Task: estimate the an optimally tuned hybrid (PBE-based) result for zinc blende cadmium(II) sulfide.
Answer: tuned share of exact exchange at short range 29.6 % and spread of the Wannier function that it's tuned on 2.86 Å²

Task: estimate the an optimally tuned hybrid (PBE-based) result for ZnAl2SiAs4 (space group I-4, tetragonal).
Answer: tuned share of exact exchange at short range 28.6 % and spread of the Wannier function that it's tuned on 3.08 Å²

Q: What does an optimally tuned hybrid (PBE-based) give for RbBiMo2O8 (rubidium bismuth molybdate) (space group P-3m1, trigonal)?
A: The tuned share of exact exchange at short range is 23.2 % and the spread of the Wannier function that it's tuned on is 1.16 Å².

Q: What does an optimally tuned hybrid (PBE-based) give for Ba4Al6O13 (space group C2, monoclinic)?
A: The tuned share of exact exchange at short range is 29.4 % and the spread of the Wannier function that it's tuned on is 1.30 Å².

Q: What does an optimally tuned hybrid (PBE-based) give for ordered In0.5Al0.5F2 (space group Pmc21, orthorhombic)?
A: The tuned share of exact exchange at short range is 47.9 % and the spread of the Wannier function that it's tuned on is 4.24 Å².

Q: What does an optimally tuned hybrid (PBE-based) give for Pb3GeS4 (space group Pm, monoclinic)?
A: The tuned share of exact exchange at short range is 21.4 % and the spread of the Wannier function that it's tuned on is 4.21 Å².

Task: estimate the an optimally tuned hybrid (PBE-based) result for RbLaIn4I8 (space group I-4, tetragonal).
Answer: tuned share of exact exchange at short range 37.7 % and spread of the Wannier function that it's tuned on 5.63 Å²

Task: estimate the an optimally tuned hybrid (PBE-based) result for CuCdZnAlTe4 (space group I-4, tetragonal).
Answer: tuned share of exact exchange at short range 34.3 % and spread of the Wannier function that it's tuned on 3.37 Å²

Task: estimate the an optimally tuned hybrid (PBE-based) result for PbAl2S4 (space group Cccm, orthorhombic).
Answer: tuned share of exact exchange at short range 30.3 % and spread of the Wannier function that it's tuned on 3.17 Å²